Simulation summary

low-density amorphous InGaZnO4 (5.53 g/cm³), O atom (bonded to 2 Ga and 2 Zn; 2.87 Å from the defect) at interstitial H (charge -1; as H on metal; nearest metals Ga at 1.7 Å, Zn at 1.8 Å, Zn at 2.1 Å, Zn at 3.3 Å and Ga at 3.7 Å) / HSE06 on r²SCAN geometries (remark: such values missed their lab check; a learned potential made the glass; usually not the lowest form at this charge; includes a lasting rearrangement of the glass) / ¹⁷O QCC (C_Q) -3.24 MHz